{"formula": "tetragonal (P42/nmc) Hf0.5Zr0.5O2 with Y on 12.5% of the cation sites and Nb on 12.5% of the cation sites", "case": "stress-free, one quasi-random Hf12Zr12Y4Nb4O64 cell", "xc": "r2SCAN+rVV10", "remark": "not checked against measurements", "direction-averaged optical permittivity": 4.95}
{"formula": "HfO2 in the tetragonal P42/nmc structure with Sm replacing 18.8% of the cations, charge-balanced by vacancies on 4.69% of the O sites", "case": "fully relaxed Hf26Sm6O61 supercell, one special quasi-random structure", "xc": "r2SCAN+rVV10", "remark": "not checked against measurements; the tetragonal cell is distorted, and is tetragonal only on average; the cell is held, and may deform if free; nearer to cubic than to tetragonal", "direction-averaged optical permittivity": 4.64}